Q: What does ωB97X-D3(BJ) give for gaseous Hf(NEt2)4⁺ (doublet, cation of: tetrakis(diethylamido)hafnium)?
A: The shortest Hf-N distance (center to ligand) is 2.007 Å, the longest Hf-N distance (center to ligand) is 2.281 Å, the smallest N-Hf-N angle is 101 degrees and the largest N-Hf-N angle is 116 degrees.

Task: estimate the ωB97X-D3(BJ) result for gaseous Hf(NMe2)2(OMe)⁺ (singlet, cation of: bis(dimethylamido)(methoxo)hafnium).
Answer: shortest Hf-N distance (center to ligand) 1.968 Å, longest Hf-N distance (center to ligand) 1.988 Å, Hf-O distance 1.883 Å, N-Hf-N angle 113 degrees, smallest N-Hf-O angle 111 degrees and largest N-Hf-O angle 114 degrees

Q: What does PBE0-D3(BJ) give for gaseous Hf(NHEt)(NMe2)3?
A: The shortest Hf-N distance (centre to ligand) is 2.037 Å, the longest Hf-N distance (centre to ligand) is 2.044 Å, the intrinsic atomic orbital charge on the central Hf is 1.38 e and the Bader charge on the central Hf is 2.45 e.

Q: What does PBE0-D3(BJ) give for gaseous Hf(NMe2)3(Me-amd) (Me-amd: N,N'-dimethylacetamidinato)?
A: The shortest Hf-N distance (centre to ligand) is 2.023 Å, the longest Hf-N distance (centre to ligand) is 2.302 Å, the intrinsic atomic orbital charge on the central Hf is 1.39 e and the Bader charge on the central Hf is 2.50 e.